DFT results

MACE-MPA-0 (machine-learned potential) predicts that Co4PtNi (P-6m2) has an energy of formation of 0.04 eV/atom. r²SCAN predicts that Ba2SnTiO6 (P4/mmm) (space group Pmm2 prior to optimization) has an energy of formation of -2.98 eV/atom. vdW-DF predicts that Lu3PBi2 (P-3m1) (remark: doubtful: it includes the strain energy of another functional's geometry) has an energy of formation of -0.94 eV/atom. TPSS predicts that MgCd2SSe2 (Imm2) has an energy of formation of -0.87 eV/atom. r²SCAN+SOC predicts that ZnSnSb2 (I-42d) (remark: doubtful: it includes the strain energy of another functional's geometry) has an energy of formation of -0.11 eV/atom. PBEsol gives Pb4Hg3S6Se (R3m) an energy of formation of -0.23 eV/atom. HSE06 predicts that Hf3Ta3Si4 (Amm2) (remark: doubtful: it includes the strain energy of another functional's geometry) has an energy of formation of -0.85 eV/atom. vdW-DF-cx gives MgCdHg4P4 (C2/m) (remark: doubtful: it includes the strain energy of another functional's geometry) an energy of formation of 0.06 eV/atom. AM05 gives In4Ga3P5Bi2 (R3m) (remark: doubtful: it includes the strain energy of another functional's geometry) an energy of formation of -0.02 eV/atom. PET-MAD-S 1.6+D3(BJ) (machine-learned potential) gives Al2NP (Pmma) an energy of formation of -0.73 eV/atom. r²SCAN gives Li2HgSiSe3Te (Cm) (remark: doubtful: it includes the strain energy of another functional's geometry) an energy of formation of -0.76 eV/atom. MACE-MPA-0 (machine-learned potential) predicts that MgIrRuFeC (Pmmm) (remark: not the ground state) has an energy of formation of -0.08 eV/atom.